α-cristobalite SiO2(101) with a single-silanol density of 4.9 nm⁻², band of the O-H stretch of weakly hydrogen-bonded OH bonded to Hf and Si (one mode per cell) at the reacting site after the step O-HfCl3* + H2S → O-HfCl2(SH)* + HCl (earlier: HfCl4 binds at O-H and loses Cl as HCl), 1.6 nm² cell; r2SCAN+rVV10 (remark: such values missed their lab check in r2SCAN+rVV10; the product may have lower forms; rough for a hydrogen-bonded group); 0→1 transition wavenumber (Morse oscillator estimate) 3394 cm^-1